Simulation summary

Crystal & Space group & System & Method & Remark & Result \\
\hline
clean As-terminated Si(001)-(2×1) & - & reaction In (adatom) + As (top layer) → In (top layer) + As (adatom) (an adatom's exchange into the top layer), cell cross-section 2.36 nm² parallel to the surface & transition-state theory on rev-vdW-DF2//r²SCAN+rVV10 & not checked against measurements; a higher saddle may lie on the way & log10 of the rate constant of crossing the barrier in s⁻¹ (400 °C) 1.9; log10 of the rate constant of crossing the barrier in s⁻¹ (600 °C) 4.3; log10 of the rate constant of crossing the barrier in s⁻¹ (800 °C) 5.8; log10 of the rate constant of crossing the barrier in s⁻¹ (1000 °C) 6.8 \\
wurtzite GaN & P6$_{3}$mc & technetium incorporated on the gallium sublattice, charge +2, spin 1, about C3v symmetry, nucleus: Ga with 4 N at 1.92 to 2.04 Å, 3.21 Å from the atom with the most spin, mean of 3 alike & PBEsol on HSE06 geometries & - & quadrupole coupling eQVzz/h of ⁶⁹Ga 30.3 MHz; net spin on the atom (in its Voronoi cell) 0.015 electrons \\
TiN & Fm-3m, no. 225 & (111)[1-10] shear loading, all other σij = 0 & r²SCAN & past the first instability in r2SCAN & volume change (at 21% shear strain) 3.6 %; volume change (at 24.5% shear strain) 5.0 %; volume change (at 28% shear strain) 6.5 % \\
Hf(N(CH3)2)4 on the bare (100) surface of TiC & - & intact molecule, surface coverage 0.82 nm^-2 & r²SCAN+rVV10 & - & shortest bond from adsorbate N to surface Ti 2.28 Å; shortest bond from adsorbate Hf to surface C 2.42 Å; largest change in Hf-N bond length on adsorption 0.165 Å; largest change in C-N bond length on adsorption 0.025 Å; largest change in C-H bond length on adsorption -0.013 Å \\